Computed values

A Fe-for-In substitution in GaInZnO4 (space group R3m) (orientationally averaged, ordered configuration, 1×10²⁰ cm⁻³ defects in the +1 charge state with 4 unpaired electrons each, without scattering by free carriers) was studied in HSE06 (partly with r²SCAN force constants) + T-matrix and Boltzmann transport (remark: the same calculation in r2SCAN missed its lab check on dopants that give free carriers; the defect's scattering is probably a little low; leaves out scattering by the defect's spin or reorientation; the change in the bonds probably reaches beyond the atoms calculated; the real, disordered material conducts heat much less well), where its 200 K lattice thermal conductivity equals 34.0 W/(m·K), its 400 K lattice thermal conductivity equals 15.2 W/(m·K) and its 600 K lattice thermal conductivity equals 9.86 W/(m·K).
Interstitial Fe in AlSb (space group F-43m) (neutral, 2 unpaired electrons, 1e20 defects/cm³) was studied in PBEsol (partly with r²SCAN force constants) + T-matrix and Boltzmann transport (remark: the same calculation in r2SCAN missed its lab check; leaves out scattering by the defect's spin or reorientation), where its 200 K lattice thermal conductivity equals 35.0 W/(m·K), its 400 K lattice thermal conductivity equals 19.0 W/(m·K) and its 600 K lattice thermal conductivity equals 12.8 W/(m·K).